## CaF2 (Fm-3m), Na on Ca's site next to interstitial F, charge 0, Cs symmetry
RPBE at r2SCAN's lattice results
remark: the structure may be metastable in r2SCAN; the structure changed as it relaxed
d(F–F) (shortest at the defect, 72-site supercell, one k-point): 1.728 Å
average Na–F bond length (3 bonds of the defect Na, 72-site supercell, single k-point): 2.205 Å